Computed values

| Formula | Space group | System | Method | Remark | Result |
|---|---|---|---|---|---|
| InB3N3P | Amm2 | - | PBEsol | - | extinction coefficient at 589 nm 1.627; refractive index at 193 nm 1.316; extinction coefficient at 193 nm 1.372 |
| magnesium orthogermanate | #12 | in the Mg2SnO4 lattice | mTASK | - | extinction coefficient at 589 nm 0.000 |
| HgCdTl4Si2S8 | #111 | - | PBEsol | doubtful | extinction coefficient at 589 nm 0.465 |
| As4Se2S3 | #15 | -3.6% axial strain in the [100] direction | revPBE0 | doubtful | extinction coefficient at 589 nm 0.002 |
| BiAlSe | #62 | in the AlBiTe lattice | evGW0@PBEsol | doubtful | extinction coefficient at 589 nm 0.348 |
| CsBrI6 | #166 | - | HSE06 | doubtful | extinction coefficient at 589 nm 0.117 |
| Sn2Pb2STe3 | #99 | - | LAK | doubtful | extinction coefficient at 589 nm 2.283 |
| TiHfP | #189 | - | r²SCAN | doubtful: two programs disagree under PBEsol | extinction coefficient at 589 nm 3.927 |
| Mg2BeTe3 | #36 | - | PBEsol | doubtful: two programs disagree under PBEsol | extinction coefficient at 589 nm 0.000 |
| MnW2Ti | #129 | - | r²SCAN | doubtful: two programs disagree under PBEsol | extinction coefficient at 589 nm 3.347; extinction coefficient at 193 nm 3.092 |
| VHf5C6 | #12 | - | r²SCAN | doubtful: two programs disagree under PBEsol | extinction coefficient at 589 nm 2.260; extinction coefficient at 193 nm 1.949 |
| SrBi2O6 | P-31m | - | r²SCAN | doubtful: two programs disagree under PBEsol | extinction coefficient at 589 nm 0.069 |
| Bi2AuS3F | #11 | - | PBEsol | doubtful | extinction coefficient at 589 nm 2.130 |
| Ga5In3As7Sb | #6 | - | mBEEF | doubtful | extinction coefficient at 589 nm 0.966 |
| BiOsCa2O6 | #148 | - | HSE06 | doubtful: two programs disagree under PBEsol | extinction coefficient at 589 nm 0.031 |
| MoW3O12 | #107 | +2.4% axial strain in the [100] direction | HSE06 | doubtful | extinction coefficient at 589 nm 0.017 |
| WMo2Si2C5 | P3m1 | - | PBEsol | doubtful: two programs disagree under PBEsol | extinction coefficient at 589 nm 1.876 |
| Mo3CrC2N2 | #187 | - | PBEsol | doubtful: two programs disagree under PBEsol | extinction coefficient at 589 nm 3.503; extinction coefficient at 193 nm 2.233 |
| Ag5Hf | #123 | - | TM | doubtful | extinction coefficient at 589 nm 3.788 |
| TiMo2Se3Te3 | #156 | in the Zr2TiSe3Te3 lattice | rev-vdW-DF2 | doubtful | extinction coefficient at 589 nm 1.723 |
| AuPt5 | #65 | - | r²SCAN | doubtful: two programs disagree under PBEsol | extinction coefficient at 589 nm 4.826 |
| VTaNa2S4 | #174 | - | PBEsol | doubtful: two programs disagree under PBEsol | extinction coefficient at 589 nm 1.937 |
| LiZrPtGa | F-43m | - | PBEsol | doubtful: two programs disagree under PBEsol | extinction coefficient at 589 nm 1.440 |
| YLuN2 | P-3m1 | at 12 GPa | r²SCAN | doubtful | extinction coefficient at 589 nm 0.833 |